With PW91, we obtain for B1 PbSe (+1.6% biaxial strain in the (001) plane, other dimensions held) a mean electron effective mass of 0.14 m_e. In the lab, unstrained PbSe (NaCl-type, Fm-3m) shows an electron mass of 0.048 m_e (density-of-states).

Calculations on PBr$_{3}$ (P6$_{3}$, #173) with LDA yield a mean electron effective mass of 1.13 m_e.

With r2SCAN, we obtain for ordered MoS$_{0.5}$Se$_{1.5}$ (Imm2, #44) a mean electron effective mass of 0.65 m_e.

With r2SCAN, we obtain for an atomically thin sheet of ordered GaTe$_{0.25}$Se$_{0.25}$S$_{0.5}$ a mean electron effective mass of 0.23 m_e.

With PBE+D4, we obtain for 4H-ZnS a mean electron effective mass of 0.18 m_e. In experiments on ZnS (hexagonal (C6v)), the electron mass is 0.28 m_e (single crystal).

Calculations on SnBiSbTe$_{4}$ (R3m, #160) with optB86b-vdW (remark: doubtful: the gap is so narrow that the bands may be inverted) yield a mean electron effective mass of 0.11 m_e.

Calculations on Pb$_{3}$S$_{2}$Se (Cmmm, #65) with PBE yield a mean electron effective mass of 0.16 m_e.

With r2SCAN, we obtain for Ga$_{3}$B$_{2}$N$_{5}$ (I$\bar{4}$m2, #119) (+4.5% shear strain between [001] and [110]) a mean electron effective mass of 0.34 m_e.

With LAK, we obtain for cubic double perovskite MgSr$_{2}$TeO$_{6}$ (Fm$\bar{3}$m, #225) a mean electron effective mass of 0.39 m_e.

With rSCAN, we obtain for sphalerite-type CdTe a mean electron effective mass of 0.09 m_e. When CdTe (F-43m) is measured, the electron mass is 0.1 m_e (zincblende, 300 K).

Calculations on Mg2TiSiO6 (R3) (-1.6% biaxial strain in the (10-10) plane) with PBE yield a mean electron effective mass of 2.20 m_e.

Calculations on Pb$_{6}$S$_{5}$Se (P$\bar{6}$m2, #187) with PBE yield a mean electron effective mass of 0.29 m_e.

With PBEsol, we obtain for LaNbO4 (Pmc21) a mean electron effective mass of 1.97 m_e.

With vdW-DF, we obtain for KAgCl$_{2}$ (P4/mmm, #123) a mean electron effective mass of 0.36 m_e.

Calculations on Mg4TeO7 (F-43m) (-1.2% biaxial strain in the (001) plane) with PBEsol yield a mean electron effective mass of 0.29 m_e.

Calculations on 3C-AlN (at 3 GPa) with optB88-vdW yield a mean electron effective mass of 0.38 m_e.

Calculations on ordered Al$_{0.5}$In$_{0.5}$N (R$\bar{3}$m, #166) with PBE yield a mean electron effective mass of 0.17 m_e.

With r2SCAN, we obtain for Mo2Se3Te (P3m1) (+0.75% biaxial strain in the (0001) plane) (remark: doubtful) a mean electron effective mass of 0.55 m_e.

Calculations on Si$_{2}$N$_{2}$O (Cmc2$_{1}$, #36) (+2.4% uniaxial strain along [100]) with LDA yield a mean electron effective mass of 0.48 m_e.

With LDA, we obtain for an atomically thin sheet of CuBr (on the lattice of CuI) a mean electron effective mass of 0.40 m_e.

Calculations on ordered AlP$_{0.5}$As$_{0.5}$ (Cm, #8) with PBE (remark: doubtful) yield a mean electron effective mass of 0.33 m_e.

With vdW-DF-C09, we obtain for ordered Mg$_{0.5}$Zn$_{0.5}$O (Ima2, #46) (+0.75% uniaxial strain along [010]) a mean electron effective mass of 0.25 m_e.

Calculations on BaSrSnZrO$_{6}$ (Pmmm, #47) with LDA yield a mean electron effective mass of 0.41 m_e.

With LDA, we obtain for ordered In$_{0.5}$Ga$_{0.5}$S (R3m, #160) (+1% biaxial strain in the (0001) plane) a mean electron effective mass of 0.12 m_e.